{"compound": "ZnInAlS4", "space_group": "I-4", "method": "r2SCAN+rVV10", "density [g/cm³]": 3.57, "energy above competing phases [meV/atom]": 22, "cohesive energy [eV/atom]": 3.92}
{"compound": "rock-salt SnSe", "space_group": "Fm-3m", "method": "r2SCAN", "density [g/cm³]": 6.03, "energy above competing phases [meV/atom]": 45, "cohesive energy [eV/atom]": 3.30, "states at Fermi level [per eV per atom]": 0.01, "observed": "SnSe (Pnma): cohesive energy = 619 kJ/mol (heats of formation); SnSe (orthorhombic, Pnma): density = 6.174 g/cm³"}
{"compound": "Sr2Mg2Rh", "space_group": "P21/m", "method": "r2SCAN", "density [g/cm³]": 3.44, "energy above competing phases [meV/atom]": -2, "cohesive energy [eV/atom]": 2.76, "states at Fermi level [per eV per atom]": 0.50}
{"compound": "Li2RhSi2", "space_group": "I41/amd", "method": "r2SCAN", "density [g/cm³]": 4.08, "energy above competing phases [meV/atom]": 144, "cohesive energy [eV/atom]": 4.01, "states at Fermi level [per eV per atom]": 0.31}